Simulation summary

PBEsol on HSE06 geometries gives substitutional Nb (NbC) in cubic diamond (carbon) (charge -1, spin 1, about Td symmetry, nucleus: C with 4 C at 1.54 to 1.56 Å, 2.96 Å from the atom with the most spin, mean of 12 alike) an isotropic ¹³C hyperfine coupling constant of 2.06 MHz, an anisotropic ¹³C HFC A_aniso (A∥ = A_iso + 2A_aniso) of 0.54 MHz and a Voronoi atomic spin population ρ of 0.009 electrons.
hybrid DFT (HSE06) gives a vanadium substitutional on Si in 4H-silicon carbide (space group #186) (4H polytype, charge -1, spin 1, on the quasi-cubic site of Si, about C3v symmetry, nucleus: C with 4 Si at 1.90 to 1.91 Å, 3.06 Å from the atom with the most spin) an isotropic ¹³C hyperfine coupling constant of -0.72 MHz, an anisotropic ¹³C HFC A_aniso (A∥ = A_iso + 2A_aniso) of 0.67 MHz, a Voronoi atomic spin population ρ of -0.002 electrons and a p-projected spin magnetization within the atom's PAW sphere of -0.002 electrons.